DFT results

tetragonal NaSr₂SbO in #123 was studied in r²SCAN+rVV10, where its CBM effective mass equals 0.21 m0.
Within hybrid DFT (HSE06), monoclinic RbPa(BO₃)₂ in #15 is found to have a calculated lowest direct bandgap of 5.18 eV, a calculated band gap including spin-orbit coupling of 4.97 eV and a calculated minimum direct band gap with spin-orbit coupling of 4.97 eV.
Within DFT (r2SCAN), NiCu3 in Imm2 is found to have an interband ε_2 averaged over 800–2500 nm of 33.
monoclinic Cs₃ThPu₂Se₆ in #12 was studied in r²SCAN+rVV10, where its calculated band-gap energy equals 0.00 eV.